Calculated properties

According to r2SCAN+rVV10, a (10$\bar{1}$1)-oriented CuGeAsTe surface (R3m) (top layer a half layer of Cu, then As) has a workfunction of 5.11 eV. According to DFT (r2SCAN), a (001)-oriented SrIrGe$_{3}$ surface (I4mm) (top layer a half layer of Sr, then Ge) has a workfunction of 2.62 eV. At the DFT (r2SCAN) level, a (001)-oriented BaMgSi surface (P4/nmm) (top layer Ba, then Si) shows a workfunction of 1.58 eV. At the DFT (r2SCAN) level, a (101)-oriented Y$_{5}$S$_{7}$ surface (C2/m) (top layer S, then S, S and Y) shows a workfunction of 3.83 eV. According to DFT (r2SCAN), the (100) surface of Y4ON3 (Pm-3m) (ending in Y2N2 over Y2ON) has a workfunction of 1.48 eV. At the DFT (r2SCAN) level, a (001)-oriented Sr$_{2}$Ru$_{7}$O$_{18}$ surface (P$\bar{1}$) (top layer O, then Ru) shows a workfunction of 5.58 eV. At the DFT (r2SCAN) level, a (110)-oriented Sm$_{9}$Ga$_{4}$ surface (I4/m) (top layer Sm, then Sm and Ga) shows a workfunction of 2.60 eV. At the DFT (r2SCAN) level, the (111) surface of Mg4Ir7As6 (Im-3m) (ending in 3 As over Mg4Ir6) shows a workfunction of 4.30 eV. At the DFT (r2SCAN) level, a (0001)-oriented Y$_{3}$MgZn$_{4}$ surface (R$\bar{3}$m) (top layer a half layer of Mg, then Zn) shows a workfunction of 3.88 eV. According to DFT (r2SCAN), a (0001)-oriented Ca$_{2}$Pd$_{3}$Ge surface (R$\bar{3}$m) (top layer Ge, then Ca) has a workfunction of 3.17 eV. According to DFT (r2SCAN), a (01$\bar{1}$2)-oriented FeRh$_{4}$Ge$_{2}$ surface (R$\bar{3}$m) (top layer Fe, then 2 Rh) has a workfunction of 4.04 eV. According to DFT (r2SCAN), a (111)-oriented V$_{6}$MnGa surface (Pm$\bar{3}$) (top layer 3 V, then Mn) has a workfunction of 3.69 eV.